DFT results

amorphous multicomponent oxide with In, Ga and Zn cations in a mole ratio of 1:3:2, hydroxyl's H at interstitial H (charge +1) by LAK on r²SCAN geometries (remark: such values missed their lab check, which had only other elements; a learned potential made the glass; some sites include a lasting rearrangement of the glass) => arithmetic mean of the ²H C_Q magnitudes at the 3 sites where the O carrying the H is bound to 1 Ga and 2 Zn 0.198 MHz, arithmetic mean of the ²H C_Q magnitudes at the 6 sites where the O carrying the H is bound to 1 In and 1 Ga 0.241 MHz, size of the quadrupole coupling C_Q of ²H (mean over the 4 sites where its O is bonded to 1 In, 1 Ga and 1 Zn) 0.260 MHz, arithmetic mean of the ²H C_Q magnitudes at the 3 sites where the O carrying the H is bound to 1 In and 1 Zn 0.246 MHz, arithmetic mean of the ²H C_Q magnitudes at the 5 sites where the O carrying the H is bound to 1 In and 2 Zn 0.255 MHz
a single Au adatom on monolayer 1T-PtSe2, unreacted with the surface by HSE06+D3(BJ)//r²SCAN+rVV10 (remark: the same calculation in r2SCAN+rVV10 missed its lab check) => −E_ads, relative to the free atom (positive for stable adsorption) 1.39 eV
alpha-Ga2O3 (R-3c), Cr on the Ga site, charge q = 0, 2S = 3, n_def = 1×10²⁰ cm⁻³, direction-averaged by r²SCAN + T-matrix and Boltzmann transport (remark: this method missed its lab check; leaves out scattering by the defect's spin or reorientation) => 200 K lattice thermal conductivity 27.3 W/m·K, 400 K lattice thermal conductivity 11.5 W/m·K, 600 K lattice thermal conductivity 7.46 W/m·K
low-density a-InGaZnO4 (ρ = 5.53 g/cm³), O atom (neighbours Ga at 1.80 Å (which has 4 O), In at 2.13 Å (5 O), In at 2.20 Å (5 O); 2.74 Å from the defect) at an O vacancy (charge 0; the missing O was bonded to 2 In and 2 Ga; nearest metals Ga at 1.8 Å, In at 1.9 Å, Ga at 2.4 Å, In at 2.6 Å and Ga at 3.4 Å) by r2SCAN (remark: not checked against measurements; a learned potential made the glass; with the core hole its sign may differ) => initial-state O 1s core-level binding energy shift relative to the O average in the defect-free film 0.42 eV, change in the atom's initial-state O 1s binding energy on introducing the defect 0.49 eV
gas-phase dissociation Pt(NH2)(acac) → Pt(acac) + NH2, acac: acetylacetonato by ωB97M-V//ωB97X-D3(BJ) (remark: not checked against measurements) => bond cleavage energy at 0 K 3.50 eV
Ni2Si (Pnma), Zr diffusion by exchange with a vacancy, at a Ni lattice site with a paired Ni vacancy, cell axes ordered b < a < c, rich limits bounded by the pure elements or by spontaneously forming vacancies, no competing compounds included by PBEsol on r²SCAN geometries (remark: the same calculation in r2SCAN missed its lab check; an upper bound; diffusion in real samples may be far faster) => diffusion activation energy at the equilibrium vacancy concentration under Ni-rich conditions 2.65 eV, diffusion activation energy at the equilibrium vacancy concentration under Si-rich conditions 1.71 eV
Os (P63/mmc), substitutional Bi atom by r2SCAN => QTAIM atomic charge q(Bi) 0.64 e, magnetic moment on the Bi atom 0 Bohr magnetons, relaxation volume 8.1 Å3, closest Bi-Os contact 2.77 angstrom
amorphous multicomponent oxide with In, Ga and Zn cations in a mole ratio of 3:2:1, O atom (bonded to 1 In, 1 Ga and 2 Zn; 3.35 Å from the defect) at interstitial H (charge -1; as H on metal; nearest metals Zn at 1.7 Å, In at 2.0 Å, Ga at 3.0 Å, In at 3.3 Å and Zn at 3.4 Å) by r2SCAN (remark: such values missed their lab check; a learned potential made the glass; usually not the lowest form at this charge; includes a lasting rearrangement of the glass) => ¹⁷O quadrupole coupling constant (C_Q) -1.88 MHz, quadrupolar asymmetry parameter ηQ 0.40
H2SO4-mediated Ga–O bond scission in the Ga2O3 model cluster Ga(OH)2(H2O)-OGa(OH)2(H2O) in water, 3 extra explicit H2O, [preassociated etchant] = 1 M, via initial coordination of the entering group to the metal by PBE0-D3(BJ)/SMD//B3LYP-D4 (remark: this method missed its lab check; the change with temperature is unreliable; the metal has fewer neighbors than in many solids, so may react far more easily than its film; the metal may hold too few waters; ωB97M-V's barriers on metals are below measured ones; forms with a further bridge, which can be much lower, were left out) => log10 of the pseudo-first-order Eyring rate constant per bond in s⁻¹ at 80 °C and 1 mol/L preassociated etchant 5.5, log10 of the pseudo-first-order Eyring rate constant per bond in s⁻¹ at 160 °C and 1 mol/L preassociated etchant 6.8
low-k organosilicate glass (SiCOH) with a 1:1 CH3:Si ratio (Si22C22O33H66 supercell), reaction Si-CH3 + CH3OH → Si-OCH3 + CH4 of one molecule with one Si-CH3 bond, one bond chosen as representative, 1.84 Å long, coordination 3 O + 1 C at the attacked Si and 3 H + 1 Si at the leaving C, angles to the bond at that C 110°, 111°, 112° by r²SCAN+rVV10 (remark: this method missed its lab check on reaction energies; the glass is a bond-switching model) => net reaction energy (zero at infinitely separated molecule and glass, byproduct evolved as free gas, exothermic negative) -1.21 eV
α-cristobalite SiO2(101) with a single-silanol surface concentration of 4.9 × 10¹⁴ cm⁻², reaction O-H* + SnCl4 → O-SnCl3* + HCl (first ligand exchange), in-plane supercell area of 1.63 nm² by transition-state theory on rev-vdW-DF2//r²SCAN+rVV10 (remark: r2SCAN+rVV10 missed its lab check on barriers; the products lie above the transition state) => log_10 k(300 °C) for barrier crossing by the adsorbed reactant (k in s⁻¹) 5.0, log_10 k(400 °C) for barrier crossing by the adsorbed reactant (k in s⁻¹) 6.1
step 1,3-cyclohexadiene* → cyclo[CH2CHCHCHCHCH]* + H* on Ru(0001) bearing a precoverage of 5.9 Cl atoms per nm², 1.02 nm² cell, chd: 1,3-cyclohexadiene by RPBE//rev-vdW-DF2 (remark: any barrier to entering the layer is left out) => ETS relative to the gas-phase reactant 1.29 eV
five-coordinate site of α-AlF3(01-12), ligand transfer F* + HBr → Br* + HF, which hands Br to a top Al atom (originally bonded to 5 F), surface area of 1.92 nm² per cell by r²SCAN+rVV10 (remark: not checked against measurements) => ΔE of the deepest bound state found vs. the separated reactants -1.28 eV
anatase polymorph of TiO2 with substitution of 1 Ti by Nd and 1 O by F in every 16 formula units, stress-free P1 structure, lowest-energy arrangement identified by PBEsol (remark: not checked against measurements; 4f levels left out) => computed band gap 2.15 eV
β-Si3N4, Tc on the Si site, spin state with total moment 3 μB for defect charge -4 and 2 μB for defect charge -5 by HSE06 (remark: one charge is never the lowest (negative U); an unsure charge correction; such energies were too low in their lab check) => vertical transition energy for radiative electron capture, initial charge state -4 0.53 eV, vertical optical transition energy for electron ionization at q = -5 1.77 eV, vertical transition energy for radiative hole capture, initial charge state -5 4.00 eV, E_abs for hole photoemission to the valence band from q = -4 (vertical) 5.23 eV
amorphous Ga-Zn oxide (Ga:Zn = 5:1), Ga atom (bonded to 4 O; 3.88 Å from the defect) at an O vacancy (charge 0; the missing O was bonded to 3 Ga; nearest metals Ga at 1.6 Å, Ga at 1.6 Å, Ga at 2.9 Å, Zn at 3.7 Å and Ga at 3.7 Å) by HSE06 on r²SCAN geometries (remark: such values missed their lab check; a learned potential made the glass) => quadrupole interaction constant C_Q of the ⁷¹Ga nucleus 11.7 MHz
PtAl2 (Fm-3m), antisite mixing between the sublattices, long-range atomic order 0.00, ordered limit 1, random limit 0 by PBEsol (remark: the lattice partly rebuilt itself on relaxing; a cell changed shape, which a film might not allow) => density 8.51 g/cc, volumetric strain with respect to the ideal crystal with an equal number of sites (error bar of at least 0.5 percentage points) -5.1 %
MgCl2(10-14) surface, ligand transfer Cl* + Zn(C2H5)2 → C2H5* + ZnCl(C2H5), which hands C2H5 to a top Mg atom (originally bonded to 5 Cl), surface area of 1.56 nm² per cell by HSE06-D3(BJ)//r²SCAN+rVV10 (remark: r2SCAN+rVV10 missed its lab check on barriers; a lower path may exist; the saddle may be that of another motion) => activation energy from the adsorbed state 1.60 eV, ETS relative to the separated reactants 0.86 eV, activation energy of the reverse reaction, measured from the adsorbed products 0.43 eV
the aqueous cleavage of the Ge-O bond of Ge(OH)3-OSiH3 (a cluster model of SiGe's oxide) by water, no further explicit waters, etchant at 1 mol/L, direct path with no adduct by LC-ωPBE-D3(BJ)/SMD//B3LYP-D4 (remark: this method missed its lab check) => complexation free energy at 25 °C (reactant complex minus separated reactants) 12.9 kJ/mol, ΔG(TS) relative to separated reactants (Ge–O formation, Ge–O scission, H transfer, 25 °C) 109.6 kJ/mol, ΔG of the product complex vs. separated reactants (25 °C) 26.2 kJ/mol
Al3Hf (I4/mmm), unsupported 0.47-nm-thick nanosheet with (112) faces, made, D022 structure, 2 atomic planes, 300 K, transport direction [11-1] by RPBE on rescaled r²SCAN geometries (remark: not checked against measurements) => ballistic-limit G/W (chemical potential shift Δμ = -0.2 eV) 2.88 G₀/nm, ballistic-limit G/W (chemical potential shift Δμ = -0.1 eV) 2.41 G₀/nm, ballistic-limit G/W (chemical potential shift Δμ = +0.1 eV) 2.47 G₀/nm, ballistic-limit G/W (chemical potential shift Δμ = +0.2 eV) 2.65 G₀/nm
reaction MoCp(CO)2(NO)* → Mo(CO)2(NO)* + (Cp)* on Mo(321) precovered with 10.8 H per nm², in-plane cell area 1.67 nm² by rev-vdW-DF2 (remark: this method missed its lab check on clean surfaces' barriers; the barrier may be far too high, as the path may not begin at the reactant's lowest pose; only an estimate, as no saddle converged; the clean surface's value is doubtful) => ETS(covered) − ETS(clean), both relative to the gas phase 2.95 eV
amorphous multicomponent oxide with In, Ga and Zn cations in a mole ratio of 2:1:3, Zn atom (bonded to 5 O; 3.40 Å from the defect) at an O vacancy (charge 0; the missing O was bonded to 1 In and 2 Zn; nearest metals Zn at 1.2 Å, In at 1.8 Å, Zn at 2.5 Å, Zn at 3.3 Å and Zn at 3.3 Å) by r2SCAN (remark: not checked against measurements; a learned potential made the glass; with the core hole its sign may differ) => initial-state Zn 1s core-level binding energy shift relative to the Zn average in the defect-free film -0.07 eV, change in the atom's initial-state Zn 1s binding energy on introducing the defect 0.19 eV
amorphous InGaZn4O7 with an amorphous Al2O3 overlayer, added N atom (bonded to 4 Zn at 1.88 to 1.93 Å; 2.1 Å into the amorphous InGaZn4O7 from the interface) at an O vacancy with added N (charge -1; 2.1 Å into the amorphous InGaZn4O7 from the interface) in a stack by HSE06 (remark: one small model of the interface) => ground-state intrinsic atomic orbital (IAO) charge on the nitrogen atom -1.84 e
wurtzite ZnO (P63mc), Er on Zn's site, charge +1 by PBEsol (partly with r²SCAN force constants) + T-matrix (remark: not checked against measurements; the defect's scattering is probably a little low; a charged defect's resonance can depend on the cell's size) => first (lowest) phonon-scattering resonance frequency, from phase shifts, whether sharp or broad 1.4 THz
HfB2 (P6/mmm), Na diffusion by exchange with a vacancy, substituting for Hf, as a complex with a vacant Hf site by optB86b-vdW on r²SCAN geometries (remark: not checked against measurements; activation energies built on it missed their lab check) => migration barrier within the (001) plane 5.39 eV, upper-bound activation energy for migration in three dimensions 8.90 eV, E_saddle,max (solute hops) − E_min (solute–vacancy pair) 2.29 eV
outward B diffusion step at the RhAl(110) surface terminated by Al and Rh, 1.3 B/nm², most stable site at 2.15–4.3 Å depth → most stable site at depth ≤ 2.15 Å by RPBE on rescaled rev-vdW-DF2 geometries (remark: not checked against measurements) => ZPE-uncorrected overall barrier 0.55 eV
clean Cu(111), Si atom (bonded to O and 3 C) of intact adsorbed SiMe3(OH), adsorbate coverage of 1.14 per nm² by r²SCAN ΔSCF on r²SCAN+rVV10 geometries (remark: not checked against measurements) => initial-state part of the Si 2p3/2 shift (relative to Si bonded to O and 3 C in gaseous SiMe3(OH), after adding the adsorbate-free surface's work function) 1.38 eV
ZnSnO3 in the amorphous state, reaction Sn-O + H2 → Sn-H + H-O of one molecule with one Sn-O bond, one typical bond, r(Sn–O) = 2.09 Å, CN(attacked Sn) = 6 O, CN(leaving O) = 2 Sn + 1 Zn, θ at O = 98°, 108° relative to the bond by r²SCAN+rVV10 (remark: a learned potential made the glass; other bonds change too; reducing the cations instead may be far more favourable) => ZPE correction to the TS energy (relative to the gas-phase molecule and the empty glass) 0.11 eV, ZPE-corrected minus uncorrected reaction energy (both measured from the free gas and the empty glass) 0.24 eV
(2×2) phase of fcc-site O on Ir(111) at 1/4 ML coverage, Al atom (in C3H9AlN; bonded to N, and to O and 2 Ir of the surface) of reacted AlH3(NMe3) (split into C3H11AlN (on Ir and O) and H (on Ir)), adsorbate coverage of 0.98 per nm² by PBEsol ΔSCF on r²SCAN+rVV10 geometries (remark: not checked against measurements; other products may be lower) => core-level Al 2p3/2 binding-energy shift (relative to Al bonded to 3 H and N in gaseous AlH3(NMe3), after adding the adsorbate-free surface's work function) 0.31 eV
the third intermediate in the aqueous cleavage of the W-O bond of WO2(OH)-OWO2OH (a cluster model of WO3) by H3PO4, 4 further explicit waters, etchant at 1 mol/L, a path on which the metal first binds the new group; at this point: with the bond whole and a new group other than water on the metal by ωB97M-V/SMD//B3LYP-D4 => WBI(W–O_leaving) 0.27, IAO charge on the central W atom 2.07 e, IAO charge on the leaving O -0.83 e
amorphous In-Ga-Zn oxide (In:Ga:Zn = 2:3:1), In atom (bonded to 5 O at 2.04 to 2.14 Å), defect-free, quenched sample 4 by r2SCAN (remark: such values missed their lab check, which had only other elements; a learned potential made the glass) => indium-115 quadrupolar coupling C_Q 179 MHz, quadrupolar asymmetry parameter ηQ 0.71
reaction WCl5(gas) + 5/3 NH3(gas) ⟶ W(solid) + 5/6 N2(gas) + 5 HCl(gas) by ωB97M-V with measured sublimation enthalpies (remark: this method missed its lab check) => change in enthalpy on reaction, ΔH, at 298 K 0.70 eV